DFT results

At the PBEsol on HSE06 geometries level, a defect pair of a magnesium-on-silicon substitution and a scandium-on-silicon substitution in 4H-silicon carbide (4H polytype, charge +1, spin 2, on the hexagonal site of Si and the quasi-cubic site of Si, about Cs symmetry, nucleus: C with 3 Si at 1.86 to 1.88 Å and 1 Sc at 2.16 Å, with the most spin) (remark: the ground state is unsure; not a gapped ground state in this method) shows an isotropic ¹³C hyperfine coupling a of 9.46 MHz, an axial ¹³C hyperfine coupling b (A∥ = a + 2b) of 9.69 MHz and a net spin on the atom (in its Voronoi cell) of 0.413 electrons. At the r²SCAN on HSE06 geometries level, a defect pair of a substitutional beryllium impurity and a monovacancy in diamond (carbon) (charge +1, spin 1/2, about Cs symmetry, nucleus: C with 4 C at 1.53 to 1.56 Å, 5.97 Å from the atom with the most spin, mean of 2 alike) (remark: may not be the lowest state of this charge; in a test radical the isotropic part was over 25% off the all-electron value) shows an isotropic ¹³C hyperfine coupling a of 15.5 MHz and an axial ¹³C hyperfine coupling b (A∥ = a + 2b) of 2.58 MHz.